First-principles data

1. isolated neutral He–Tl atom pair, b = 0 trajectory on the lowest electronic state found, as a function of relative translational energy: scalar-relativistic r²SCAN (remark: not checked against measurements) turning-point distance for a collision energy of 300 eV 0.4907 Å, turning-point distance for a collision energy of 1000 eV 0.3107 Å, turning-point distance for a collision energy of 3000 eV 0.1884 Å
2. isolated neutral Be–Na atom pair, b = 0 trajectory on the lowest electronic state found, as a function of relative translational energy: scalar-relativistic ωB97M-V (remark: not checked against measurements) turning-point distance for a collision energy of 1000 eV 0.2093 Å, turning-point distance for a collision energy of 3000 eV 0.1113 Å
3. isolated neutral Ti–Se atom pair, b = 0 trajectory on the lowest electronic state found, as a function of relative translational energy: scalar-relativistic PBE0 (remark: not checked against measurements) turning-point distance for a collision energy of 1000 eV 0.540 Å, turning-point distance for a collision energy of 3000 eV 0.3771 Å
4. isolated neutral Cs–Hf atom pair, b = 0 trajectory on the lowest electronic state found, as a function of relative translational energy: scalar-relativistic ωB97M-V (remark: not checked against measurements; lacks spin-orbit coupling, which matters here) turning-point distance for a collision energy of 1 eV 2.519 Å, turning-point distance for a collision energy of 3 eV 2.246 Å, turning-point distance for a collision energy of 10 eV 1.922 Å, turning-point distance for a collision energy of 30 eV 1.619 Å, turning-point distance for a collision energy of 100 eV 1.290 Å
5. isolated neutral Cu–Ga atom pair, b = 0 trajectory on the lowest electronic state found, as a function of relative translational energy: scalar-relativistic LDA (remark: not checked against measurements) turning-point distance for a collision energy of 1000 eV 0.553 Å, turning-point distance for a collision energy of 3000 eV 0.3889 Å
6. isolated neutral S–Se atom pair, b = 0 trajectory on the lowest electronic state found, as a function of relative translational energy: scalar-relativistic CCSD(T) (remark: not checked against measurements) turning-point distance for a collision energy of 1000 eV 0.515 Å
7. an isolated pair of neutral Ar and Tl atoms, lowest electronic state found, head-on collision, by centre-of-mass energy: scalar-relativistic PBE0 (remark: not checked against measurements) turning-point distance for a collision energy of 300 eV 0.872 Å, turning-point distance for a collision energy of 1000 eV 0.629 Å, turning-point distance for a collision energy of 3000 eV 0.4403 Å
8. isolated neutral B–O atom pair, b = 0 trajectory on the lowest electronic state found, as a function of relative translational energy: scalar-relativistic LDA (remark: not checked against measurements) turning-point distance for a collision energy of 1 eV 0.863 Å, turning-point distance for a collision energy of 3 eV 0.844 Å, turning-point distance for a collision energy of 10 eV 0.790 Å, turning-point distance for a collision energy of 30 eV 0.694 Å, turning-point distance for a collision energy of 100 eV 0.535 Å, turning-point distance for a collision energy of 300 eV 0.3477 Å
9. an isolated pair of neutral Ne and Co atoms, lowest electronic state found, head-on collision, by centre-of-mass energy: scalar-relativistic r²SCAN (remark: not checked against measurements; r2SCAN's free Co atom has a configuration that isn't the lowest in CCSD(T)) turning-point distance for a collision energy of 1 eV 1.786 Å, turning-point distance for a collision energy of 3 eV 1.550 Å, turning-point distance for a collision energy of 10 eV 1.294 Å, turning-point distance for a collision energy of 30 eV 1.070 Å, turning-point distance for a collision energy of 100 eV 0.818 Å
10. isolated neutral Be–Nb atom pair, b = 0 trajectory on the lowest electronic state found, as a function of relative translational energy: scalar-relativistic LDA (remark: not checked against measurements) turning-point distance for a collision energy of 1 eV 1.626 Å, turning-point distance for a collision energy of 3 eV 1.472 Å, turning-point distance for a collision energy of 10 eV 1.227 Å, turning-point distance for a collision energy of 30 eV 1.004 Å, turning-point distance for a collision energy of 100 eV 0.760 Å, turning-point distance for a collision energy of 300 eV 0.542 Å
11. isolated neutral B–Tc atom pair, b = 0 trajectory on the lowest electronic state found, as a function of relative translational energy: scalar-relativistic LDA (remark: not checked against measurements) turning-point distance for a collision energy of 1000 eV 0.379 Å, turning-point distance for a collision energy of 3000 eV 0.238 Å
12. isolated neutral Mo–Sb atom pair, b = 0 trajectory on the lowest electronic state found, as a function of relative translational energy: scalar-relativistic CCSD(T) (remark: not checked against measurements; less sure, as one determinant describes the pair poorly) turning-point distance for a collision energy of 10 eV 1.757 Å, turning-point distance for a collision energy of 30 eV 1.527 Å
13. isolated neutral Ti–W atom pair, b = 0 trajectory on the lowest electronic state found, as a function of relative translational energy: scalar-relativistic LDA (remark: not checked against measurements) turning-point distance for a collision energy of 300 eV 0.833 Å, turning-point distance for a collision energy of 1000 eV 0.620 Å, turning-point distance for a collision energy of 3000 eV 0.4444 Å
14. isolated neutral Cu–Y atom pair, b = 0 trajectory on the lowest electronic state found, as a function of relative translational energy: scalar-relativistic PBE0 (remark: not checked against measurements) turning-point distance for a collision energy of 1 eV 1.908 Å, turning-point distance for a collision energy of 3 eV 1.761 Å, turning-point distance for a collision energy of 10 eV 1.523 Å, turning-point distance for a collision energy of 30 eV 1.287 Å, turning-point distance for a collision energy of 100 eV 1.027 Å, turning-point distance for a collision energy of 300 eV 0.807 Å
15. isolated neutral K–Se atom pair, b = 0 trajectory on the lowest electronic state found, as a function of relative translational energy: scalar-relativistic ωB97M-V (remark: not checked against measurements) turning-point distance for a collision energy of 1000 eV 0.532 Å, turning-point distance for a collision energy of 3000 eV 0.3603 Å
16. isolated neutral C–N atom pair, b = 0 trajectory on the lowest electronic state found, as a function of relative translational energy: scalar-relativistic Hartree-Fock (remark: not checked against measurements) turning-point distance for a collision energy of 1 eV 0.924 Å, turning-point distance for a collision energy of 3 eV 0.893 Å, turning-point distance for a collision energy of 10 eV 0.821 Å, turning-point distance for a collision energy of 30 eV 0.712 Å, turning-point distance for a collision energy of 100 eV 0.547 Å, turning-point distance for a collision energy of 300 eV 0.359 Å